bare Mo(110) versus amorphous Si₃N₄ with 4.3 NH₂ and 4.3 NH per nm², initial uptake of MoCl5 after the inhibitor acetylacetone (enol) (100 Pa; a full layer wherever it stays), precursor pressure of 10 Pa | transition-state theory on optB88-vdW//r2SCAN+rVV10 (no better than guessing on published processes) (remark: r2SCAN+rVV10 missed its lab check on sticking probabilities; first steps on ideal surfaces, not a film's selectivity; one patch of a glass that a learned potential made; the limits are for a further step that takes 1 s or no time; the slab has a lower form; this approach missed its lab check on selectivity; uptake on Mo(110) is rough; uptake on Si3N4 may be too high) | lower bound on log10 of the ratio of uptake rates, Mo(110) to Si₃N₄, at 250 °C 25.6 | lower bound on log10 of the ratio of uptake rates, Mo(110) to Si₃N₄, at 400 °C 17.2 | lower bound on log10 of the ratio of uptake rates, Mo(110) to Si₃N₄, at 550 °C 11.8 | orders of magnitude by which uptake on Mo(110) is faster than on Si₃N₄ at 250 °C, upper limit 52.2 | orders of magnitude by which uptake on Mo(110) is faster than on Si₃N₄ at 400 °C, upper limit 40.3 | orders of magnitude by which uptake on Mo(110) is faster than on Si₃N₄ at 550 °C, upper limit 33.1